Calculated properties

- CF2/a-HfO2, clean amorphous surface, coverage 0.84 per nm², intact: r2SCAN+rVV10 (remark: one small patch, and a learned potential made the glass; at best metastable, as a reacted form is lower in r2SCAN+rVV10) shortest C-Hf bond length between adsorbate and surface 2.40 angstrom, shortest C-O bond length between adsorbate and surface 1.44 angstrom, maximum change in C–F bond length upon adsorption 0.082 angstrom